Simulation summary

At the WC level, Ni8AuCuSn2 (space group P3m1) shows a DOS within ~0.4 eV of E_F of 1.067 states/eV per atom.
At the WC level, Ca2LaYMg4Si4 (space group C2/m) shows a DOS within ~0.4 eV of E_F of 0.360 states/eV per atom.